Computed values

Q: What does CCSD(T)//PBE0-D3(BJ) give for the gas-phase reaction SiEt4 + H2S → SiEt3(SH) + C2H6 (remark: not checked against measurements)?
A: The enthalpy of reaction at 298 K is -69.9 kJ/mol.

Task: estimate the ωB97M-V//ωB97X-D3(BJ) result for gaseous Ru(MeCp)(NH2) (name: amido(methylcyclopentadienyl)ruthenium).
Answer: Ru(4d) character of the attached electron's orbital at the anion's equilibrium geometry 48 %, Ru(5s) character of the attached electron's orbital at the anion's equilibrium geometry 21 %, C(2p) character of the attached electron's orbital at the anion's equilibrium geometry 21 %, contribution from outside the free atoms' occupied shells to the extra electron's orbital in the optimised anion 6 % and RMS radius of the excess-electron orbital in the relaxed anion 2.0 Å

Q: What does ωB97M-V//ωB97X-D3(BJ) give for the gas-phase dissociative electron attachment e⁻ + MoCl3(NCMe) → MoCl3⁻ + MeCN (NCMe: acetonitrile) (remark: not checked against measurements)?
A: The 0 K thermochemical threshold energy is -1.75 eV.

Q: What does HISS give for two H sitting in one O vacancy of amorphous In-Ga oxide having In:Ga = 2:1 (site-averaged) (remark: a learned potential made the glass; not checked against measurements; only 4 of 8 sites gave a value)?
A: The H incorporation energy per atom in the vacancy, referenced to H2 gas, charge 0 when empty and 0 when filled, Fermi level at the CBM (negative is favorable) is -0.02 eV and the H incorporation energy per atom in the vacancy, referenced to H2 gas, charge +2 when empty and 0 when filled, Fermi level at the CBM (negative is favorable) is 0.07 eV.

Task: estimate the CCSD(T)//ωB97X-D3(BJ) result for the gas-phase dissociative electron attachment e⁻ + SiHF2 → SiF2⁻ + H (remark: not checked against measurements).
Answer: 0 K thermochemical threshold energy 1.48 eV

Q: What does transition-state theory on rev-vdW-DF2//r2SCAN+rVV10 give for the ligand transfer F* + SiCl2(CH3)2 → Cl* + SiFCl(CH3)2, which hands Cl to a top Y atom (originally bonded to 8 F) on YF3(010) (1.66 nm² surface cell) (remark: r2SCAN+rVV10 missed its lab check on barriers; a higher saddle may lie on the way; the saddle covers only a later part of the step)?
A: The common logarithm of the reaction frequency per free site in s⁻¹ at 150 °C, gas supplied at 1 Torr is -2.2, the common logarithm of the reaction frequency per free site in s⁻¹ at 250 °C, gas supplied at 1 Torr is -1.7, the common logarithm of the reaction frequency per free site in s⁻¹ at 350 °C, gas supplied at 1 Torr is -1.2, the log10(k/s⁻¹) from the adsorbed state at 150 °C is 4.8, the log10(k/s⁻¹) from the adsorbed state at 250 °C is 6.2 and the log10(k/s⁻¹) from the adsorbed state at 350 °C is 7.1.

Task: estimate the PBEsol on r2SCAN+rVV10 geometries result for a free-standing (11-20) film of 10 cation layers cut from wurtzite (P63mc) AlN (with 1 H2O taken up on each face per 27 Å² cell) (remark: not checked against measurements).
Answer: relative energy (bulk P63mc wurtzite plus free H2O at 0 K set to zero) 136.7 meV per cation

Q: What does r2SCAN on r2SCAN+rVV10 geometries give for a surface Si atom (bonded to H and 2 Si, and to C of the adsorbate; 0.1 Å above the adsorbate-free surface's top heavy atom; one of 2 alike) beside reacted C2H2 (inserted into a surface Si-Si bond) on hydrogen-passivated Si(100)-2×1 surface with a single H on every dimer atom (surface coverage 0.85 nm⁻²) (remark: other products may be lower)?
A: The initial-state Bader charge of Si (no core hole) is 1.35 e and the atoms-in-molecules (AIM) charge on Si with the core vacancy present and its charge counted is 0.09 e.

Q: What does transition-state theory on optB88-vdW//r2SCAN+rVV10 give for FC6H4NH2 adsorbed on methylated amorphous SiO2 (a model of SiOCH), with 2.8 Si-CH3 and 1.4 OH per nm² (1.45 nm² cell) (remark: not checked against measurements; one patch of a glass that a learned potential made; the slab may have a lower form)?
A: The Arrhenius parameter Ea of molecular desorption at 250 °C is 1.04 eV, the log10 k_des (k_des in s⁻¹) for desorption of the intact molecule at 150 °C is 5.4, the log10 k_des (k_des in s⁻¹) for desorption of the intact molecule at 250 °C is 7.8, the log10 k_des (k_des in s⁻¹) for desorption of the intact molecule at 350 °C is 9.4 and the log10 k_des (k_des in s⁻¹) for desorption of the intact molecule at 450 °C is 10.5.

Q: What does DFT (LDA) give for wurtzite Al0.67Sc0.33N with In on 12.5% of the cation sites (stress-free, one quasi-random Al26Sc16In6N48 cell)?
A: The piezoelectrically stiffened longitudinal sound velocity along the c axis is 7.79 km s⁻¹.

Q: What does HSE06 ΔSCF on r2SCAN+rVV10 geometries give for a C atom (bonded to H, N and C; one of 2 alike) of intact adsorbed pyridine on bare (100)-oriented germanium surface with asymmetric dimers in a primitive (2×2) pattern (surface coverage 0.78 nm⁻²) (remark: not checked against measurements; less sure, as electrons probably drifted into a level that the hole pulls down)?
A: The core-level C 1s binding-energy shift (relative to C bonded to H, N and C in gaseous pyridine) is -0.59 eV.

Task: estimate the DFT (r2SCAN) result for an O atom (bonded to 1 In and 3 Zn; 3.34 Å from the defect) at an O vacancy (charge +2; the missing O was bonded to 1 In, 1 Ga and 1 Zn; nearest metals Zn at 2.3 Å, Ga at 2.7 Å, In at 3.0 Å, In at 3.1 Å and Ga at 3.4 Å) in amorphous In-Ga-Zn oxide (In:Ga:Zn = 2:1:2) (remark: not checked against measurements; a learned potential made the glass; without the cell's charged background, about 0.2 eV higher per unit of positive charge; with the core hole its sign may differ).
Answer: initial-state O 1s core-level binding energy shift relative to the O average in the defect-free film 0.19 eV and O 1s binding energy shift without final-state effects, relative to the same atom in the absence of the defect 0.13 eV

Task: estimate the r2SCAN ΔSCF result for a Ga atom (with a share of the trapped electrons; neighbours O at 1.89, 1.93 and 1.94 Å; nearest metal Zn at 2.82 Å; 1.9 Å from the defect) at an O vacancy (charge 0; the missing O was bonded to 2 In, 1 Ga and 1 Zn; nearest metals Zn at 1.8 Å, Ga at 1.9 Å, In at 2.6 Å, In at 2.6 Å and Ga at 3.3 Å) in a-InGaZnO4 at a low density of 4.75 g/cm³ (remark: not checked against measurements; a learned potential made the glass).
Answer: Ga 2p chemical shift in binding energy, referenced to the average of all Ga sites in the defect-free film -0.93 eV

Task: estimate the ωB97M-V//ωB97X-D3(BJ) result for gaseous O (name: oxygen atom) (remark: not checked against measurements).
Answer: EA (adiabatic) 1.47 eV

Task: estimate the DFT (r2SCAN) result for a Zn dopant on a Hf site in hafnon (hafnium(IV) silicate) (charge -2, atom: Hf with 8 O at 2.02 to 2.31 Å, 3.5 Å from the defect).
Answer: ground-state partial charge on hafnium from Bader analysis 2.73 e and change in Hf Bader charge relative to the perfect crystal -0.02 e

Q: What does HSE06-D3(BJ)//r2SCAN+rVV10 give for an inhibitor layer of HCOOH (bound by HCOOH + OH* → CHO2* + H2O) on amorphous Al2O3 with 7.2 OH per 100 Å² of surface (1.11 nm² supercell) (remark: r2SCAN+rVV10 missed its lab check on layers' densities and losses; one patch of a glass that a learned potential made; sensitive to the site; the slab has a lower form)?
A: The incremental reaction energy per molecule from 0 to 0.9 molecules per nm² is -0.76 eV, the incremental reaction energy per molecule from 0.9 to 1.8 molecules per nm² is -0.66 eV, the incremental reaction energy per molecule from 1.8 to 2.7 molecules per nm² is -0.07 eV, the incremental reaction energy per molecule from 2.7 to 3.6 molecules per nm² is -0.39 eV, the incremental reaction energy per molecule from 3.6 to 4.5 molecules per nm² is -0.02 eV and the incremental reaction energy per molecule from 4.5 to 5.4 molecules per nm² is 0.46 eV.